Computed values

We ran LDA on MnFePtNi in #99 (-2.4% biaxial strain in the (110) plane) and found that its net magnetic moment is 1.78 μB per atom.

As measured, unstrained MnPt3 (Cu3Au type, Pm-3m) has a saturation moment per atom of 1.01 μB (0 K, ordered state). We ran PBE on MnPt3 in Pm-3m (on the lattice of MnNi3) and found that its net magnetic moment is 0.95 μB per atom.

We ran revPBE on a nanosheet of Fe2SbPSe6 (+6% biaxial strain in its plane) and found that its net magnetic moment is 0.19 μB per atom.

We ran LDA on trirutile nickel tantalate (spins ferromagnetic) and found that its net magnetic moment is 0.22 μB per atom.